Calculated properties

O-site N (site 3 of 3) in monoclinic Y2ZrO5 in C2/c, #15 (on 1 of 20 sublattice sites) was studied in TPSS, where its total magnetization of the cell equals 1 μB and its largest local spin magnetic moment μ_spin equals 0.527 μB.
Within r2SCAN, a neutral Ga vacancy (site 3 of 6) in trigonal Ga6NP5 in P3m1, #156 (48-atom supercell) (remark: doubtful: the moment doesn't fit the electron count, so bands are partly filled on this k-mesh) is found to have a total magnetization of the cell of 1.207 μB and a largest local spin magnetic moment μ_spin of 0.404 μB.